Simulation summary

[PBE] monoclinic CoNiSi2 (P21), neutral silicon vacancy defect (VSi) (next to 4 Co, 3 Ni and 6 Si), supercell of 32 atoms: mean outward shift of the defect site's first shell of neighbours = -0.013 Å, largest shift of a host atom = 0.134 Å
[PBEsol] tetragonal TiRhCoAl (P4mm), neutral aluminum vacancy defect (VAl), supercell of 32 atoms: mean outward shift of the defect site's first shell of neighbours = -0.007 Å, largest shift of a host atom = 0.213 Å
[PBE] tetragonal Cu4TiP2As2 (P4/mmm), neutral copper vacancy defect (VCu), supercell of 36 atoms: mean outward shift of the defect site's first shell of neighbours = -0.182 Å, largest shift of a host atom = 0.537 Å
[r2SCAN] monoclinic Na2Cu2TeO6 (C2/m), neutral sodium vacancy defect (VNa), supercell of 33 atoms: mean outward shift of the defect site's first shell of neighbours = 0.053 Å, largest shift of a host atom = 0.237 Å
[PBEsol] tetragonal NiS (P42/mmc), neutral sulfur vacancy defect (VS), supercell of 32 atoms: mean outward shift of the defect site's first shell of neighbours = -0.046 Å, largest shift of a host atom = 0.066 Å
[PBEsol] orthorhombic Al6P2AsSb3 (Pmm2), neutral antimony vacancy defect (VSb) (site 3 of 3), supercell of 48 atoms: mean outward shift of the defect site's first shell of neighbours = -0.322 Å, largest shift of a host atom = 0.686 Å
[r2SCAN] orthorhombic HfSn3O8 (C222), neutral tin vacancy defect (VSn) (site 1 of 2), supercell of 36 atoms: mean outward shift of the defect site's first shell of neighbours = 0.249 Å, largest shift of a host atom = 0.703 Å
[r2SCAN] trigonal ordered Ga0.75Al0.25P0.875As0.125 (P3m1), neutral phosphorus antisite on the gallium site (PGa) (site 2 of 6), supercell of 48 atoms: mean outward shift of the defect site's first shell of neighbours = 0.047 Å, largest shift of a host atom = 0.051 Å
[PBE] rhombohedral BiGaO3 (R3c), neutral bismuth antisite on the gallium site (BiGa), supercell of 30 atoms: mean outward shift of the defect site's first shell of neighbours = 0.253 Å, largest shift of a host atom = 0.336 Å
[PBE] monoclinic Bi2TiMoO8 (C2), neutral titanium antisite on the bismuth site (TiBi) (site 2 of 2), supercell of 24 atoms: mean outward shift of the defect site's first shell of neighbours = -0.102 Å, largest shift of a host atom = 0.296 Å
[r2SCAN] W2Ta3 (Fmmm), neutral Ta-on-W antisite, 35-atom cell: mean outward shift of the defect site's first shell of neighbours = 0.013 Å, largest shift of a host atom = 0.036 Å
[PBEsol] Ba2ZrTaO6 (Fm-3m), neutral Ba vacancy, 40-atom cell: mean outward shift of the defect site's first shell of neighbours = 0.074 Å, largest shift of a host atom = 0.075 Å
[LDA] orthorhombic ordered Hf0.5Ti0.5Si (Pmc21), neutral titanium vacancy defect (VTi) (site 1 of 2), supercell of 32 atoms: mean outward shift of the defect site's first shell of neighbours = -0.070 Å, largest shift of a host atom = 0.103 Å
[PBE] trigonal Ga2AlAs3 (P3m1), neutral gallium vacancy defect (VGa) (site 1 of 2), supercell of 24 atoms: mean outward shift of the defect site's first shell of neighbours = -0.196 Å, largest shift of a host atom = 0.269 Å
[PBE+D3(BJ)] trigonal TaWS2Se2 (P3m1), neutral sulfur antisite on the selenium site (SSe) (next to 3 W), supercell of 24 atoms: mean outward shift of the defect site's first shell of neighbours = -0.025 Å, largest shift of a host atom = 0.025 Å
[r2SCAN] orthorhombic Al3P2As (Imm2), neutral aluminum vacancy defect (VAl) (next to 2 As and 2 P), supercell of 30 atoms: mean outward shift of the defect site's first shell of neighbours = -0.113 Å, largest shift of a host atom = 0.261 Å
[PBEsol] pyrite-type RuO2, neutral ruthenium vacancy defect (VRu), supercell of 24 atoms: mean outward shift of the defect site's first shell of neighbours = 0.221 Å, largest shift of a host atom = 0.225 Å
[PBE] Hf2WTiC4 (C2/m), neutral Ti-on-Hf antisite, 32-atom cell: mean outward shift of the defect site's first shell of neighbours = -0.045 Å, largest shift of a host atom = 0.047 Å
[PBEsol] RbZn4As3 (P4/mmm), neutral As vacancy (8-fold site), 32-atom cell: mean outward shift of the defect site's first shell of neighbours = -0.251 Å, largest shift of a host atom = 0.270 Å
[PBEsol] rhombohedral PbCdSe2 (R-3m), neutral lead vacancy defect (VPb), supercell of 28 atoms: mean outward shift of the defect site's first shell of neighbours = 0.068 Å, largest shift of a host atom = 0.100 Å
[r2SCAN] trigonal Al6P5N (P31m), neutral aluminum vacancy defect (VAl) (site 3 of 3), supercell of 36 atoms (remark: doubtful: the result may have an error that comes from the set-up or the analysis): mean outward shift of the defect site's first shell of neighbours = 0.287 Å
[PBEsol] monoclinic Cd5HgS6 (Cm), neutral cadmium vacancy defect (VCd) (site 3 of 5), supercell of 24 atoms: mean outward shift of the defect site's first shell of neighbours = -0.090 Å, largest shift of a host atom = 0.133 Å
[PBE] orthorhombic ordered AlP0.75As0.25 (Amm2), neutral arsenic vacancy defect (VAs), biaxially strained by -1% in the (001) plane, cell of 32 atoms: mean outward shift of the defect site's first shell of neighbours = -0.191 Å, largest shift of a host atom = 0.468 Å
[PBE] rhombohedral ordered In0.5Ga0.5AlO3 (R3), neutral indium vacancy defect (VIn), supercell of 40 atoms: mean outward shift of the defect site's first shell of neighbours = 0.105 Å, largest shift of a host atom = 0.234 Å
[PBE] rhombohedral ordered Ge0.75Si0.25 (R-3m), neutral silicon antisite on the germanium site (SiGe) (site 1 of 3), supercell of 72 atoms: mean outward shift of the defect site's first shell of neighbours = -0.043 Å, largest shift of a host atom = 0.049 Å
[PBEsol] rhombohedral TiAl3O6 (R3), neutral titanium vacancy defect (VTi), supercell of 40 atoms: mean outward shift of the defect site's first shell of neighbours = 0.099 Å, largest shift of a host atom = 0.299 Å
[PBEsol] Mn6InGaC2 (Fm-3m), neutral In vacancy, 40-atom cell: mean outward shift of the defect site's first shell of neighbours = -0.013 Å, largest shift of a host atom = 0.031 Å
[r2SCAN] wurtzite AlN (P63mc), neutral N vacancy, 36-atom cell: mean outward shift of the defect site's first shell of neighbours = -0.010 Å, largest shift of a host atom = 0.072 Å
[PBE+D3(BJ)] trigonal LiTi3S6 (P-3m1), neutral sulfur vacancy defect (VS) (site 3 of 3), supercell of 40 atoms: mean outward shift of the defect site's first shell of neighbours = 0.059 Å, largest shift of a host atom = 0.074 Å
[PBE] SiGe (P1), neutral Ge vacancy (site 6 of 6), 36-atom cell: mean outward shift of the defect site's first shell of neighbours = -0.292 Å, largest shift of a host atom = 0.466 Å
[PBEsol] InAlO3 (P63/mmc), neutral In-on-Al antisite, 30-atom cell: mean outward shift of the defect site's first shell of neighbours = 0.184 Å, largest shift of a host atom = 0.204 Å
[PBE+D3(BJ)] monoclinic ordered Sb2S1.5Te1.5 (Cm), neutral sulfur antisite on the tellurium site (STe) (site 2 of 3), supercell of 30 atoms: mean outward shift of the defect site's first shell of neighbours = -0.077 Å, largest shift of a host atom = 0.078 Å